Formula & Case & Functional & Remark & Result \\
\hline
TiN(001)–amorphous Al$_{2}$O$_{3}$–TiN(001) junction with O added at an areal density of 5.2 nm⁻² & Ti atom (bonded to 1 H at 1.98 Å and 5 N at 2.02 to 2.17 Å; bonded to the added H; in the electrode's outer plane) at H on O's site (1.8 Å into the amorphous Al2O3 from the electrode's outer plane) in a stack & LAK ΔSCF on r²SCAN geometries & atoms' shifts narrowly missed their lab check; one small model of the interface; the stack has a lower, rebuilt form & core-level Ti 2p3/2 binding energy (from the Fermi level, calibrated to one measured line) 455.35 eV; core-level Ti 2p binding-energy shift (relative to the mean line inside the electrode without the defect) 0.43 eV \\
clean β-Ga$_{2}$O$_{3}$(010) slab & surface Ga atom (bonded to 4 O; 1.5 Å below the surface's top heavy atom; one of 4 alike) & r²SCAN ΔSCF on r²SCAN+rVV10 geometries & its lab check passed, but had no case like this; the surface is metastable, as it has a lower form; its calibration, in a metal, may not carry over & core-level Ga 2p3/2 binding energy (from the vacuum level, calibrated to one measured line) 1122.93 eV \\
a-In–Ga–Zn–O with cation ratio In:Ga:Zn = 1:1:2 & O atom (of a hydroxyl; neighbours Zn at 2.01 Å (which has 4 O), Zn at 2.08 Å (5 O), In at 2.36 Å (6 O); H at 0.970 Å; 0.97 Å from the defect) at interstitial H (charge +1; as a hydroxyl; nearest metals Zn at 2.4 Å, Zn at 2.6 Å, Zn at 2.9 Å, In at 2.9 Å and In at 3.4 Å) & HSE06 ΔSCF on r²SCAN geometries & a learned potential made the glass; without the cell's charged background, about 0.2 eV higher per unit of positive charge & core-level O 1s binding-energy shift (relative to its element's mean in the defect-free film) 2.02 eV \\
Si & W in an interstitial position (W$_{\mathrm{i}}$), net spin 1 μB at charge +1 and 0 μB at charge 0 & DD-r²SCAN & such values missed their lab check & relaxation energy (charge +1, from the geometry of charge 0) 0.08 eV; Huang Rhys factor (charge +1, from the geometry of charge 0) 3.4; effective phonon energy (charge +1, along the +1/0 configuration coordinate) 25 meV; relaxation energy (charge 0, from the geometry of charge +1) 0.09 eV; Huang Rhys factor (charge 0, from the geometry of charge +1) 3.2; effective phonon energy (charge 0, along the +1/0 configuration coordinate) 27 meV \\
the gas-phase reaction CoCp(CO)(thf) → CoCp(CO) + THF & thf: tetrahydrofuran & r²SCAN-D4//PBE0-D3(BJ) & this method missed its lab check; a ground state's spin is unsure & bond dissociation enthalpy at 298 K 42.1 kJ/mol \\
cleavage of the CCl$_{3}$–Cl bond in gas-phase CCl$_{4}$ & - & r²SCAN-D4//ωB97X-D3(BJ) & not checked against measurements & bond dissociation energy at 0 K 2.70 eV \\
o-ZrO$_{2}$:Ge (Pca2₁, 12.5% of cations) with the dopants filling successive neighbouring cation planes stacked along [100] & stress-free, Zr28Ge4O64 cell, uniform polarization reversal with oxygen crossing the cation planes, through Pbcm & HSE06 on r²SCAN+rVV10 geometries & not checked against measurements & switching barrier 209.0 meV per formula unit \\
freestanding HfO$_{2}$ membrane with ($\bar{1}$11) faces and 5 cation layers, derived from the monoclinic P21/c polymorph & with 1 HF taken up on each face per 44 Å² cell & r²SCAN+rVV10 & not checked against measurements; sensitive to the arrangement of H & mean bond length of OH bound to 2 cations (at the face with the lower vacuum level) 2.16 Å; mean Bader charge of OH bound to 2 cations (at the face with the lower vacuum level) -0.67 e \\